First-principles data

MACE-MPA-0 (machine-learned potential) gives tetragonal SiZr2TiO8 in P-4m2 a cell volume per atom of 11 Å3/atom.
PBEsol gives cubic Hf4Ni7Ge6 in Im-3m (+1.6% uniaxial strain along [001]) a mean density of states in a window of roughly ±0.4 eV centred on EF of 0.741 states/eV per atom, an E_strain of 1.738 meV atom⁻¹ and an axial stress under uniaxial loading (tensile positive) of 2.631 GPa.
PBEsol predicts that orthorhombic PdPt3Si4 in Amm2 (+1% uniaxial strain along [010]) has a distance from Pd to its farthest first-shell neighbor of 2.547 Å and an average lateral strain of -0.376 %.
PBEsol gives tetragonal K2Ag2SeTe in P4mm (remark: without LO-TO splitting) an ω_max(Γ) of 143 1/cm.